Computed values

When Na2RuOsO6 (P21/c) is calculated with r²SCAN, the mass density is 6.71 g/cm3, the E_hull (compound itself excluded from the hull) is 13 meV per atom, the atomization energy per atom is 4.78 eV atom⁻¹ and the D(E_F) is 0.01 per eV per atom. When Sn2SeS (P21/m) is calculated with vdW-DF-cx, the mass density is 5.78 g/cm3 and the E_hull (compound itself excluded from the hull) is 6 meV per atom. When Cu2FeVO4 (P-1) is calculated with r2SCAN+U, the mass density is 5.45 g/cm3 and the E_hull (compound itself excluded from the hull) is 26 meV per atom. When Re3Al (Fm-3m) is calculated with r²SCAN, the mass density is 16.87 g/cm3, the E_hull (compound itself excluded from the hull) is 170 meV per atom, the atomization energy per atom is 6.61 eV atom⁻¹ and the D(E_F) is 0.75 per eV per atom. When WCrSr₂O₆ double perovskite (I4/m, #87) is calculated with r²SCAN, the mass density is 7.02 g/cm3, the atomization energy per atom is 6.03 eV atom⁻¹ and the D(E_F) is 0.16 per eV per atom. We ran r²SCAN on tetragonal CdIrGe (P4/nmm, #129) (no spin) and found that its mass density is 11.72 g/cm3, its atomization energy per atom is 4.18 eV atom⁻¹ and its D(E_F) is 0.391 per eV per atom. When FeCrO2(OH)2 (Pm) is calculated with r2SCAN+rVV10, the mass density is 4.52 g/cm3, the E_hull (compound itself excluded from the hull) is 7 meV per atom and the atomization energy per atom is 4.82 eV atom⁻¹. We ran r²SCAN on TlAsO3 (R-3) and found that its mass density is 5.88 g/cm3, its E_hull (compound itself excluded from the hull) is 34 meV per atom and its atomization energy per atom is 3.91 eV atom⁻¹. When TiSbTe2 (P-3m1) is calculated with r2SCAN+rVV10, the mass density is 6.10 g/cm3, the E_hull (compound itself excluded from the hull) is 30 meV per atom, the atomization energy per atom is 3.77 eV atom⁻¹ and the D(E_F) is 0.42 per eV per atom. We ran r²SCAN on orthorhombic WKF₇ (Fmm2, #42) and found that its mass density is 3.31 g/cm3 and its atomization energy per atom is 4.63 eV atom⁻¹. We ran r²SCAN on tetragonal CoMnThSi₂ (I4/mmm, #139) and found that its mass density is 8.07 g/cm3, its E_hull (compound itself excluded from the hull) is 42 meV per atom, its atomization energy per atom is 5.29 eV atom⁻¹ and its D(E_F) is 0.55 per eV per atom. When rhombohedral Ti₃Ni₄Li₉O₁₆ (R3m, #160) is calculated with r2SCAN+U, the mass density is 4.24 g/cm3 and the D(E_F) is 0.122 per eV per atom.